Simulation summary

formula  space group  method  remark  formation enthalpy [eV atom⁻¹]
monoclinic Pb2S3Se3Sn4  P2/m, no. 10  GGA-PBE  -  -0.47
In4GaP5  R3m  r²SCAN  doubtful: it includes the strain energy of another functional's geometry  -0.38